Calculated properties

1. SiO2 on (001) silicon, added In atom (bonded to 1 H at 1.98 Å and 3 Si at 2.50 to 2.53 Å; 3.9 Å into the Si from the interface) at In on Si's site with added H (charge 0; 3.2 Å into the Si from the interface) in a stack: PBEsol ΔSCF on HSE06 geometries (remark: atoms' shifts narrowly missed their lab check; one small model of the interface) difference of the In 3d binding energy from that of gaseous InCl3 (the solid's counted from the valence band maximum of Si, and the gas's from the vacuum level) -9.18 eV